| compound | space group | case | theory | remark | result |
|---|---|---|---|---|---|
| WSeTe | No. 186 | (0001) in-plane biaxial strain of +0.75% | r2SCAN+D3(BJ) | - | E_strain 1.547 meV/atom; average in-plane stress (σ_xx + σ_yy)/2 (tensile > 0) 1.433 GPa |
| HfFe2Si2 | No. 57 | (100) in-plane biaxial strain of -1.5% | MACE-MPA-0 (machine-learned potential) | - | E_strain 7.251 meV/atom; average in-plane stress (σ_xx + σ_yy)/2 (tensile > 0) -6.285 GPa |
| NiPt2Fe | No. 47 | +2.4% uniaxial deformation along [001] | EAM (force field) | - | E_strain 2.894 meV/atom; uniaxial stress (tension positive) 2.828 GPa |
| rock salt CdS | No. 225 | (001) in-plane biaxial strain of +3% | MACE-MPA-0 (machine-learned potential) | - | E_strain 11.97 meV/atom; average in-plane stress (σ_xx + σ_yy)/2 (tensile > 0) 2.814 GPa |
| Ga4TeSeS2 | - | sheet, +2% biaxial strain in its plane | PET-MAD-S 1.6 (machine-learned potential) | - | E_strain 6.782 meV/atom; avg. in-plane σ_2D (tension > 0) 1.700 N/m |
| AlInCu2O4 | No. 44 | (100) in-plane biaxial strain of -0.5% | PBE | - | E_strain 0.689 meV/atom; average in-plane stress (σ_xx + σ_yy)/2 (tensile > 0) -1.704 GPa |
| Ag5CuSn2 | Pm | -3% uniaxial strain along [100] | SevenNet-0 (machine-learned potential) | - | E_strain 1.803 meV/atom; uniaxial stress (tension positive) -1.084 GPa |
| wurtzite SiGe | - | -1.5% uniaxial deformation along [1-100] | GFN1-xTB (tight binding) | - | E_strain 1.800 meV/atom; uniaxial stress (tension positive) -1.661 GPa |
| MgSiN2 | No. 160 | (0001) in-plane biaxial strain of +1.5% | LDA | - | E_strain 5.816 meV/atom; average in-plane stress (σ_xx + σ_yy)/2 (tensile > 0) 5.858 GPa |
| 14H-SiC | No. 156 | (0001) in-plane biaxial strain of -1.6% | PBEsol | doubtful | E_strain 11.07 meV/atom |
| cinnabar-type CdTe | - | (0001) in-plane biaxial strain of -0.75% | Stillinger-Weber (force field) | - | E_strain 0.436 meV/atom; average in-plane stress (σ_xx + σ_yy)/2 (tensile > 0) -0.287 GPa |
| GeSi2O6 | No. 5 | (010) in-plane biaxial strain of +3.6% | LDA | - | E_strain 11.54 meV/atom; average in-plane stress (σ_xx + σ_yy)/2 (tensile > 0) 4.129 GPa |
| VTaCSi | R3m | +1% uniaxial strain along [0001] | PET-MAD-S 1.6 (machine-learned potential) | - | E_strain 1.066 meV/atom; uniaxial stress (tension positive) 2.525 GPa |
| Ga3P2Sb | I-4m2 | -3% biaxial strain in the (110) plane | PBEsol | - | E_strain 16.17 meV/atom; average in-plane stress (σ_xx + σ_yy)/2 (tensile > 0) -3.888 GPa |
| alpha-quartz SiO2 | P3221 | +1.2% biaxial strain in the (0001) plane | Vashishta (force field) | - | E_strain 0.840 meV/atom; average in-plane stress (σ_xx + σ_yy)/2 (tensile > 0) 0.873 GPa |
| Ti8CN3 | P2/m | +3% uniaxial strain along [010] | GFN1-xTB (tight binding) | doubtful: it relaxed to a cell whose proportions differ from the given one's by over 8% | E_strain 7.481 meV/atom; uniaxial stress (tension positive) 6.082 GPa |